DFT results

- CH<sub>3</sub>CH(CH<sub>2</sub>)OH on Ru(0001): r2SCAN+rVV10//rev-vdW-DF2 (remark: the same calculation in rev-vdW-DF2 missed its lab check) ΔE<sub>f</sub> (vs. CH<sub>4</sub>(g), H<sub>2</sub>O(g), H<sub>2</sub>(g)) 1.63 eV